Hg3Zn4Te7 (space group I-4m2, No. 119) by DFT-PBEsol -> bulk modulus 46 GPa
Mg2Zr2Zn (space group I4/mmm, No. 139) by DFT-PBEsol -> bulk modulus 71 GPa